Computed values

According to optB88-vdW//r2SCAN+rVV10, the reaction [C5H7O2]* + Hf(MeCp)2Me(OMe) → Me* + [C5H7O2]Hf(MeCp)2(OMe)* (Hf(MeCp)2Me(OMe) = methoxo(methyl)bis(methylcyclopentadienyl)hafnium) at a full inhibitor layer of acetylacetone (enol) (bound by Hacac + OH* → C5H7O2* + H2O; 3.3 per nm²) on amorphous HfO2 surface bearing 6.7 OH groups per nm² (1.19 nm² cell) (remark: not checked against measurements; a product has no bond to the surface, and might desorb; one patch of a glass that a learned potential made) has a ΔE, separated reactants → adsorbed products of -0.22 eV.
At the rev-vdW-DF2 level, the elementary step MoO(NH2)Cl2* → MoOCl2* + NH2* on the Mo/N termination of β-Mo2N(001) (remark: this method puts whole depositions too far uphill) shows a reaction energy for separately adsorbed reactants and products of 0.83 eV.
At the r2SCAN+rVV10//rev-vdW-DF2 level, the reaction CH3C(CH)(CH3)NH2* + O* → CH3C(C)(CH3)NH2* + OH* on Mo(110) (remark: not checked against measurements) shows a reaction energy for separately adsorbed reactants and products of 0.53 eV.
At the RPBE//rev-vdW-DF2 level, CH3C(C)CCH(a) → CH3CC(a) + CHC(a) on the ruthenium (0001) surface (remark: not checked against measurements) shows a reaction energy for separately adsorbed reactants and products of 0.09 eV.
At the r2SCAN+rVV10 level, the reaction O-H* + HfCl4 → O-HfCl3* + HCl at a full inhibitor layer of bis(dimethylamino)dimethylsilane (bound by SiMe2(NMe2)2 + H* → SiC4H12N* + C2H7N; 3.1 per nm²) on amorphous Ta2O5 surface bearing 4.7 OH groups per nm² (1.27 nm² cell) (remark: not checked against measurements; one patch of a glass that a learned potential made; the separated products may be too high; the slab has a lower form) shows an overall reaction energy, separated reactants to separated products of 0.80 eV.
According to r2SCAN+rVV10, the etch step (*Ge)2(*SiH)GeH + Br(g) → (*Ge)2(*SiH)Ge• + HBr(g) (Br• taking H) on Si0.5Ge0.5(100)-(2×1), with one H on each dimer atom (1.22 nm² cell) (remark: not checked against measurements; one random arrangement of the alloy; without the halogen atom's spin-orbit coupling) has an overall reaction energy (isolated reactants to isolated products) of -0.83 eV and a reaction energy from separated reactants to adsorbed products of -1.11 eV.
According to rev-vdW-DF2, the dissociation of adsorbed AlHBr2 into adsorbed AlBr2 and H on the Al/Sc-terminated Al3Sc(111) surface (remark: this method puts whole depositions too far uphill) has a reaction energy for separately adsorbed reactants and products of -0.25 eV.
According to rev-vdW-DF2, the dissociation of adsorbed SiFCH3 into adsorbed SiCH3 and F on the Co/Si-terminated CoSi(100) surface (remark: not checked against measurements) has a reaction energy for separately adsorbed reactants and products of 0.27 eV.
According to ωB97M-V//r2SCAN+rVV10, the reaction N-[C3H7Cl2Si]* + Hf(NMe2)4 → N-Hf(NMe2)3* + [C3H7Cl2Si]NMe2 (Hf(NMe2)4 = tetrakis(dimethylamido)hafnium) at a full inhibitor layer of trichloro(propyl)silane (bound by Si(nPr)Cl3 + H* → SiC3H7Cl2* + HCl; 2.6 per nm²), less one molecule per cell, on amorphous Si3N4 film surface with NH2 and NH site densities of 4.3 and 4.3 nm⁻², respectively (1.16 nm² cell) (remark: not checked against measurements; its edge-sharing tetrahedra may be unusually reactive; one patch of a glass that a learned potential made; the separated products may be too high; the slab has a lower form) has an overall reaction energy, separated reactants to separated products of -0.09 eV.
According to rev-vdW-DF2 on r2SCAN+rVV10 geometries, the reaction Se-Se + HF → Se-F + H-Se of one molecule with one Se-Se bond in amorphous-phase GeSe2 (at one 2.31 Å bond picked as typical, with the attacked Se bonded to 1 Se and 1 Ge, and the leaving Se to 1 Se and 1 Ge at an angle of 100° to the bond) (remark: the same calculation in r2SCAN+rVV10 missed its lab check on reaction energies; a learned potential made the glass; the attacked bond doesn't fully break) has a reaction energy relative to the gas-phase molecule and the pristine glass (negative = exothermic) of 1.41 eV.
At the rev-vdW-DF2 level, SiF2CH3* ⟶ SiFCH3* + F* at the Si-terminated (011) facet of RhSi (MnP structure type, lattice constants b < a < c) (remark: not checked against measurements) shows a reaction energy for separately adsorbed reactants and products of -0.45 eV.
At the optB88-vdW//rev-vdW-DF2 level, the dissociation of SiCl3OCH(CH2N(CH3)2)(CH3)* into dmap* and SiCl3* on the Ni-terminated δ-Ni2Si(100) surface (axes b < a < c) (dmap: 1-dimethylamino-2-propoxide) (remark: not checked against measurements) shows a reaction energy for separately adsorbed reactants and products of -0.66 eV.
According to optB88-vdW//r2SCAN+rVV10, the reaction BuSH → SBu* + H* (by S-H scission; BuSH = butanethiol) on clean (110) facet of W (1.13 nm² cell) (remark: not checked against measurements) has a ΔE, separated reactants → adsorbed products of -3.32 eV.
According to RPBE//rev-vdW-DF2, the surface reaction CH3NCH2_ads → CH3N_ads + CH2_ads on CoSi2(111), Si termination (remark: not checked against measurements) has a reaction energy for separately adsorbed reactants and products of 0.16 eV.
According to optB88-vdW//rev-vdW-DF2, the dissociation of adsorbed CH2NH2 to adsorbed CH2 and NH2 on Si-terminated TiSi(210) (lattice constants b < c < a) (remark: not checked against measurements) has a reaction energy for separately adsorbed reactants and products of -0.61 eV.
According to optB88-vdW//rev-vdW-DF2, the surface step SiHF3(ads) → SiHF2(ads) + F(ads) on CsCl-structured RuSi(110) with mixed Ru/Si termination (remark: not checked against measurements; a pose with a barely broken bond is lower) has a reaction energy for separately adsorbed reactants and products of -0.49 eV.
At the rev-vdW-DF2 level, the decomposition of SiHI* into SiH* and I* over Si/Ti-terminated TiSi2(131) in the C54 phase (lattice constants ordered a < b < c) (remark: not checked against measurements) shows a reaction energy for separately adsorbed reactants and products of -0.49 eV.
At the RPBE//rev-vdW-DF2 level, the reaction B2* → 2 B* on Al-terminated θ-CuAl2(001) (remark: not checked against measurements) shows a reaction energy for separately adsorbed reactants and products of 0.03 eV.
According to HSE06-D3(BJ)//r2SCAN+rVV10, the reaction C2H5* → H* + C2H4(g) (β-hydride elimination; the group's β H atom goes to a surface P atom that is bonded to its site) at two bonded surface atoms (In-C2H5 and bare P) on otherwise clean (110)-oriented InP surface (1.47 nm² cell) (remark: not checked against measurements; the reference surface relaxed to a lower form) has a ΔE_rxn (separated products) of 0.80 eV, a ΔE_r to the adsorbed product state, prior to desorption of 0.54 eV and a desorption energy E_des (gaseous product) of 0.26 eV.
According to HSE06-D3(BJ)//r2SCAN+rVV10 with a ωB97M-V cluster correction, the reaction H(g) + H* → H2(g) (abstraction by a radical) at a surface Ge atom on Ge(111)-H surface (1.25 nm² cell) (remark: not checked against measurements) has a reaction energy ΔE, separated reactants → separated products of -1.45 eV, a reaction energy from separated reactants to adsorbed products, before desorption of -1.48 eV and a desorption energy E_des (gaseous product) of 0.03 eV.
According to RPBE//rev-vdW-DF2, the AlHCl2* → AlHCl* + Cl* step on the Al-terminated γ-TiAl(110) slab (remark: this method puts whole depositions too far uphill) has a reaction energy for separately adsorbed reactants and products of 0.26 eV.
At the r2SCAN+rVV10//rev-vdW-DF2 level, dissociation of adsorbed SiFI3 into SiFI2* and I* on Si-terminated NbSi2(10-12) (remark: not checked against measurements) shows a reaction energy for separately adsorbed reactants and products of -1.65 eV.
At the optB88-vdW//rev-vdW-DF2 level, the reaction Ti(N(CH3)2)2(Cp)* → Ti(N(CH3)2)2* + (Cp)* on N/Ti-terminated TiN(100) (remark: this method puts whole depositions too far uphill) shows a reaction energy for separately adsorbed reactants and products of 0.86 eV.
At the rev-vdW-DF2//r2SCAN+rVV10 level, the reaction Mo(cht)(CO)3 → Mo(cht)(CO)2* + CO (Mo(cht)(CO)3 = tricarbonyl(cycloheptatriene)molybdenum) at a full inhibitor layer of (dimethylamino)trimethylsilane (bound by SiMe3(NMe2) + H* → SiC3H9* + C2H7N; 2.8 per nm²), less one molecule per cell, on amorphous SiO2 with 4.1 OH per nm² (1.45 nm² cell) (remark: not checked against measurements; one patch of a glass that a learned potential made; the slab has a lower form) shows a ΔE, separated reactants → adsorbed products of 0.95 eV and an overall reaction energy, separated reactants to separated products of 1.07 eV.
At the r2SCAN+rVV10 level, the reaction O-H* + Sn(NMe2)4 → O-Sn(NMe2)3* + HNMe2 (first ligand exchange) on hydroxylated rutile SnO2(110) with terminal OH at 4.7 nm⁻² and bridging OH at 4.7 nm⁻² (1.29 nm² cell) (remark: not checked against measurements; other bonds change too; sensitive to the slab's thickness) shows a reaction energy ΔE, separated reactants → separated products of -1.04 eV, a reaction energy from separated reactants to adsorbed products, before desorption of -1.87 eV and a desorption energy E_des (gaseous product) of 0.83 eV.
At the RPBE//r2SCAN+rVV10 level, the ligand transfer F* + BCl3 → Cl* + BFCl2, which hands Cl to a top Al atom (originally bonded to 6 F; already with 2 Cl in place of as many F) on six-coordinate site of α-AlF3(01-12) (1.92 nm² cell) (remark: not checked against measurements; the product has a lower form) shows an overall reaction energy, separated reactants to separated products of 1.41 eV and a desorption energy of the product molecule of -0.62 eV.
At the HSE06-D3(BJ)//r2SCAN+rVV10 level, the reaction MoCl5 → MoCl4* + Cl* at a full inhibitor layer of trichloro(propyl)silane (bound by Si(nPr)Cl3 + H* → SiC3H7Cl2* + HCl; 2.7 per nm²) on amorphous Al2O3 surface bearing 7.2 OH groups per nm² (1.11 nm² cell) (remark: not checked against measurements; in the adsorbed product the ligand only bridges to the surface; one patch of a glass that a learned potential made; the slab has a lower form) shows a ΔE, separated reactants → adsorbed products of 0.20 eV.
According to rev-vdW-DF2, the ring-opening step cyclo[CCCCHCH]* → CCHCHCC* on the Al-terminated RuAl(100) surface (remark: not checked against measurements) has a reaction energy for separately adsorbed reactants and products of 0.52 eV.
According to r2SCAN+rVV10//rev-vdW-DF2, the reaction of adsorbed Al(CH3) with adsorbed H to give adsorbed Al and adsorbed CH4 on the Al/Ni-terminated (110) surface of NiAl (remark: this method puts whole depositions too far uphill) has a reaction energy for separately adsorbed reactants and products of 1.00 eV.
At the optB88-vdW//rev-vdW-DF2 level, SiI4(ads) → SiI3(ads) + I(ads) on Si-terminated tetragonal MoSi2(112) (remark: not checked against measurements; an adsorbate has partly split) shows a reaction energy for separately adsorbed reactants and products of -0.48 eV.
According to optB88-vdW//r2SCAN+rVV10, the reaction HfI4 → HfI3* + I* on clean (111) facet of Pt (1.07 nm² cell) (remark: not checked against measurements; its electronic state is in doubt) has a reaction energy to the adsorbed products relative to the separated reactants (annealed surface) of -3.88 eV.
At the r2SCAN+rVV10 level, the reaction Mo(C6H6)2 → Mo(C6H6)* + C6H6 on amorphous WO3 with 4.1 × 10¹⁴ OH/cm² (model of W native oxide) (1.46 nm² cell) (remark: not checked against measurements; a structure isn't fully relaxed; may be too low, as electrons probably enter the slab's coarsely sampled conduction band; one patch of a glass that a learned potential made) shows an overall reaction energy, separated reactants to separated products of -0.72 eV.